Calculated properties

## unsupported (-111) nanosheet comprising 5 cationic layers of m-HfO2 (P21/c), 44 Å² surface cell, 1 HF added to each of the top and bottom faces
r2SCAN+rVV10 results
remark: not checked against measurements
spacing between cation layers 1 and 2 (counted from the surface, mean of both faces): 3.118 Å
spacing between cation layers 2 and 3 (counted from the surface, mean of both faces): 3.135 Å